Calculated properties

According to r²SCAN, AlPt2CaGe (space group P4/nmm, No. 129) has a quadrupole coupling size (Al) of 2.87 MHz, a highest NQR line (Al) of 0.862 MHz, a field gradient Vzz (Ge) of -3.88 ×10²¹ V/m², a field gradient's asymmetry (Ge) of 0.00, a quadrupole coupling size (Ge) of 18.4 MHz and a highest NQR line (Ge) of 3.06 MHz. According to r²SCAN, BiPd6Ba2As (space group R-3m, No. 166) has a quadrupole coupling size (Bi) of 206 MHz, a highest NQR line (Bi) of 34.3 MHz, a field gradient Vzz (As) of 6.51 ×10²¹ V/m², a field gradient's asymmetry (As) of 0.00, a quadrupole coupling size (As) of 49.0 MHz and a highest NQR line (As) of 24.5 MHz. According to r²SCAN, IrNiNb (space group P63/mmc, No. 194) has a quadrupole coupling size (Ni) of 5.05 MHz and a highest NQR line (Ni) of 2.53 MHz. At the r²SCAN level, Sc3Sb2S (space group P-3m1, No. 164) shows a quadrupole coupling size (S) of 4.24 MHz and a highest NQR line (S) of 2.12 MHz. At the r²SCAN+rVV10 level, Ga2HgCaCl8 (space group R-3, No. 148) shows a quadrupole coupling size (Ga) of 26.4 MHz and a highest NQR line (Ga) of 13.2 MHz. According to r²SCAN+U, UBaCsCl6 (space group P-31c, No. 163) has a quadrupole coupling size (Ba) of 29.8 MHz, a highest NQR line (Ba) of 14.9 MHz, a field gradient Vzz (Cl) of 2.55 ×10²¹ V/m², a field gradient's asymmetry (Cl) of 0.86, a quadrupole coupling size (Cl) of 5.05 MHz and a highest NQR line (Cl) of 2.82 MHz. At the r²SCAN level, In2Ru2Y5 (space group Cmce, No. 64) shows a quadrupole coupling size (In) of 180 MHz and a highest NQR line (In) of 27.7 MHz. At the r²SCAN+rVV10 level, WNaRbS4 (space group P21/m, No. 11) shows a quadrupole coupling size (Na) of 1.24 MHz, a highest NQR line (Na) of 0.636 MHz, a field gradient Vzz (W) of 4.84 ×10²¹ V/m² and a field gradient's asymmetry (W) of 0.51. According to r²SCAN, A15 NiV3 has a quadrupole coupling size (Ni) of 0.680 MHz and a highest NQR line (Ni) of 0.377 MHz. At the r²SCAN level, VPdSi (space group Pnma) shows a quadrupole coupling size (Pd) of 20.4 MHz, a highest NQR line (Pd) of 6.04 MHz, a field gradient Vzz (Si) of 1.30 ×10²¹ V/m² and a field gradient's asymmetry (Si) of 0.36. At the r²SCAN level, Nb2BaRb2O7 (space group C2/m, No. 12) shows a quadrupole coupling size (Ba) of 13.8 MHz, a highest NQR line (Ba) of 6.91 MHz, a field gradient Vzz (Nb) of -8.49 ×10²¹ V/m², a field gradient's asymmetry (Nb) of 0.09, a quadrupole coupling size (Nb) of 65.7 MHz and a highest NQR line (Nb) of 10.9 MHz. According to r²SCAN, Pt2MgScCa (space group I-4m2, No. 119) has a quadrupole coupling size (Sc) of 7.92 MHz, a highest NQR line (Sc) of 1.70 MHz, a field gradient Vzz (Mg) of 0.40 ×10²¹ V/m², a field gradient's asymmetry (Mg) of 0.00, a quadrupole coupling size (Mg) of 1.91 MHz and a highest NQR line (Mg) of 0.574 MHz. According to r²SCAN+rVV10, SnCsBrCl2 (space group I4/mcm, No. 140) has a quadrupole coupling size (Cl) of 19.0 MHz and a highest NQR line (Cl) of 9.49 MHz. According to r²SCAN+rVV10, C2H5LiS (space group P21/c) has a quadrupole coupling size (S) of 38.1 MHz and a highest NQR line (S) of 21.2 MHz. At the r²SCAN level, CuVSi (space group Pnma, No. 62) shows a quadrupole coupling size (Cu) of 5.38 MHz, a highest NQR line (Cu) of 2.69 MHz, a field gradient Vzz (Si) of 1.76 ×10²¹ V/m² and a field gradient's asymmetry (Si) of 0.52. According to r²SCAN, In4SrBa (space group Imm2, No. 44) has a quadrupole coupling size (Sr) of 10.5 MHz and a highest NQR line (Sr) of 1.74 MHz. At the r²SCAN+U level, V2MnMgO6 (space group Cm, No. 8) shows a quadrupole coupling size (Mn) of 26.9 MHz and a highest NQR line (Mn) of 7.82 MHz. At the r²SCAN level, HfBi2SrO6 (space group R3, No. 146) shows a quadrupole coupling size (Hf) of 979 MHz and a highest NQR line (Hf) of 210 MHz. At the r²SCAN+U level, TlCdPuBr6 (space group P-31c) shows a quadrupole coupling size (Br) of 102 MHz and a highest NQR line (Br) of 53.1 MHz. According to r²SCAN, In2PtBaGe (space group I4mm, No. 107) has a quadrupole coupling size (In) of 249 MHz, a highest NQR line (In) of 41.4 MHz, a field gradient Vzz (Ge) of -3.19 ×10²¹ V/m², a field gradient's asymmetry (Ge) of 0.00, a quadrupole coupling size (Ge) of 15.1 MHz and a highest NQR line (Ge) of 2.52 MHz. At the r²SCAN level, RhRuTa2 (space group I4/mmm, No. 139) shows a quadrupole coupling size (Ru) of 11.7 MHz, a highest NQR line (Ru) of 3.52 MHz, a field gradient Vzz (Rh) of 3.47 ×10²¹ V/m² and a field gradient's asymmetry (Rh) of 0.00. According to r²SCAN, KSc3Cr2O14H6 (space group R-3m, No. 166) has a quadrupole coupling size (Sc) of 18.1 MHz, a highest NQR line (Sc) of 3.85 MHz, a field gradient Vzz (Cr) of -1.43 ×10²¹ V/m², a field gradient's asymmetry (Cr) of 0.00, a quadrupole coupling size (Cr) of 5.20 MHz and a highest NQR line (Cr) of 2.60 MHz. According to r²SCAN, LaPt2Al3 (space group P6/mmm) has a quadrupole coupling size (Al) of 7.14 MHz and a highest NQR line (Al) of 2.07 MHz. At the r²SCAN+U level, BiZnCoO5 (space group P21/c) shows a quadrupole coupling size (Zn) of 18.4 MHz, a highest NQR line (Zn) of 5.47 MHz, a field gradient Vzz (Co) of 15.4 ×10²¹ V/m², a field gradient's asymmetry (Co) of 0.24, a quadrupole coupling size (Co) of 156 MHz and a highest NQR line (Co) of 33.3 MHz.